First-principles data

## LaSbO3 (R3m)
AM05 results
remark: doubtful
harmonic average of the effective mass of holes over crystal directions: 1.436 mₑ

## Nb₂VW₃ (P4/mmm, No. 123)
SCAN+rVV10 results
density of states N(E) averaged over approximately EF ± 0.2 eV: 0.678 states/eV per atom

## CsLiSe (P4/nmm, No. 129)
PET-OMat-S (machine-learned potential) results
bulk elastic modulus: 17 GPa

## ordered Sr₀.₂Ca₀.₈O (C2/m, No. 12), -0.8% equibiaxial strain in (001)
MACE-MPA-0 (machine-learned potential) results
volume: 14.6 Å³/atom

## AgAuGeTe₄Zn (I-4, No. 82), lattice parameters set to AgAuCdGeTe₄ values
PET-MAD-S 1.6 (machine-learned potential) results
lowest zone-centre optic mode frequency (negative when imaginary): 21.42 cm^-1

## CdHg5S4Te2 (P3m1), +1% uniaxial strain along [11-20]
r2SCAN results
average transverse strain: -0.382 %

## InLu₂Zr (P4/mmm, No. 123)
HSE06 results
density of states N(E) averaged over approximately EF ± 0.2 eV: 0.694 states/eV per atom
average vF: 4.544 10⁵ m/s
G_VRH: 42.98 GPa
Hill-averaged Young's modulus: 106.5 GPa
C11: 124.6 GPa
C12: 20.54 GPa

## GaRhRuZr (F-43m, No. 216)
PBEsol results
lowest zone-centre optic mode frequency (negative when imaginary): 182.0 cm^-1